First-principles data

Crystal, System, Method, Remark, Result
underdense amorphous InGaZnO4 of density 4.75 g/cm³, "O atom (bonded to 2 Ga and 1 Zn; 3.35 Å from the defect) at interstitial H (charge -1; as H on metal; nearest metals Ga at 1.6 Å, Ga at 2.0 Å, Ga at 2.8 Å, Zn at 3.3 Å and In at 3.4 Å)", r²SCAN, such values missed their lab check; a learned potential made the glass; usually not the lowest form at this charge, oxygen-17 quadrupolar coupling C_Q 5.74 MHz; asymmetry parameter η of the electric field gradient tensor 0.55
"the asymmetric 8.9° tilt grain boundary about [111], (0 1 -1)/(1 5 -6) in fcc Rh", -, PBEsol + Landauer transport, the same calculation in r2SCAN missed its lab check; a lower structure may exist, "RA 0.176 fΩ m²; mean electron reflectivity seen from the (0 1 -1) grain 28.3 %; mean electron reflectivity seen from the (1 5 -6) grain 29.3 %; area-normalised Landauer conductance, G/A 1.639 ×10¹⁵ S/m²"
β-ZrF4(100) surface, "reaction Zr(C2H5)3* + F* + C2H6(g) → Zr(C2H5)4* + HF(g) at a top Zr atom (originally bonded to 6 F), surface area of 1.54 nm² per cell", rev-vdW-DF2//r²SCAN+rVV10, not checked against measurements, ligand uptake energy (negative = exothermic) 3.80 eV
monoclinic hafnium dioxide, "F replacing O, charge 0, spin 1/2, on the O site with 3 Hf at a mean 2.08 Å, about C1 symmetry, nucleus: Hf with 7 O at 2.07 to 2.25 Å, 3.2 Å from the atom with the most spin", r²SCAN on HSE06 geometries, -, atomic spin population (Voronoi partitioning) 0.149 electrons
Ru(0001) with 4.0×10¹⁴ F/cm² on its terrace, "etch step *RuO + *F → RuOF(g) (the Ru is an adatom, and takes F from the terrace), surface area of 1.01 nm² per cell", r²SCAN+rVV10, a structure isn't fully relaxed, Bader charge of the reacting F atom at the transition state -0.67 e
a-SiO2 with 4.1 OH/nm², "reaction O-SiMe2(NMe2)* + H2O → O-SiMe2(OH)* + HNMe2 (co-reactant's ligand exchange; following O-H* + SiMe2(NMe2)2 → O-SiMe2(NMe2)* + HNMe2; the grafted Si is bonded to one O of the surface), A = 1.45 nm² per surface cell", ωB97M-V//r²SCAN+rVV10, r2SCAN+rVV10 missed its lab check on barriers; a higher saddle may lie on the way; one patch of a glass that a learned potential made; the saddle covers only a later part of the step, "activation barrier from the adsorbed state 0.68 eV; apparent activation energy (TS relative to the separated reactants) 0.15 eV; energy barrier of the reverse surface reaction, from adsorbed products 0.94 eV; Ea,overall incl. desorption (largest energy increase from any state to a later one) 0.69 eV"
pristine p(2×2)-reconstructed Si(100) with buckled dimers, "S atom (bonded to H and C, and to Si of the surface) of intact adsorbed MeSH, adsorbed at a surface density of 0.85 × 10¹⁴ per cm²", r²SCAN+rVV10, "at best metastable, as a reacted form is lower", length of the S–H bond 1.37 Å; length of the S–C bond 1.81 Å; adsorbate–surface S–Si bond length 2.31 Å; vertical distance above the highest heavy atom of the adsorbate-free surface 1.7 Å
the gas-phase reaction ZrEt(NMe2)3 → ZrEt(NMe2)2 + NMe2, -, a collision-limit estimate on r²SCAN-D4//PBE0-D3(BJ), not checked against measurements, upper bound on log10(k∞/s⁻¹) at 200 °C -18.8; upper bound on log10(k∞/s⁻¹) at 300 °C -12.1; upper bound on log10(k∞/s⁻¹) at 400 °C -7.3
0.5 ML O(3-fold hollow)/Mo(110)-(2×1), "C atom (in C8H8O2Ru; bonded to O and Ru) of reacted tricarbonyl(1,3-cyclohexadiene)ruthenium (split into C8H8O2Ru (on Mo and O) and CO (on Mo)), adsorbed at a surface density of 0.89 × 10¹⁴ per cm²", PBEsol ΔSCF on r²SCAN+rVV10 geometries, not checked against measurements; other products may be lower, "core-level C 1s binding-energy shift (relative to C bonded to O and Ru in gaseous Ru(chd)(CO)3, after adding the adsorbate-free surface's work function) -2.00 eV"
gaseous HfHF, name: fluorohydridohafnium, CCSD(T)//ωB97X-D3(BJ), not checked against measurements, vertical ionisation energy (VIE) 7.47 eV; adiabatic IP 7.25 eV; EA_vert 0.67 eV; adiabatic electron affinity (AEA) 0.73 eV; E(neutral) − E(anion) at the anion's equilibrium geometry 0.85 eV
gas-phase dissociative electron attachment e⁻ + TiMe4 → TiMe3⁻ + CH3, -, B2GP-PLYP-D3(BJ)//ωB97X-D3(BJ), not checked against measurements; a ground state's spin is unsure, thermodynamic threshold (T = 0 K) 2.28 eV
aqueous [Si(C2H4NO2)2(OH)4]²⁻, "octahedral, singlet, ligand bound by 2 amine N; ligand, in any protonation state: glycinate", ωB97M-V/SMD//B3LYP-D4 with no outer waters, -, HOMO energy -9.454 eV; LUMO eigenvalue (state may have diffuse character) 0.862 eV; ΔG_solv (implicit solvent) -821.3 kJ mol⁻¹; electric dipole moment with respect to the center of mass 18.29 D